Computed values

DFT-r2SCAN predicts that a free-standing (001) slab, 2.95 nm thick, of NbAs (niobium arsenide) (I41md) (asymmetric slab of 20 atomic layers, ordered F adlayer (8.3 atoms/nm²) on the Nb-terminated top surface) (remark: not checked against measurements; for the clean film: magnetic here, unlike the bulk, perhaps spuriously) has an E_ads per F atom (vs. ½ F2, negative = exothermic, ZPE excluded) of -4.64 eV.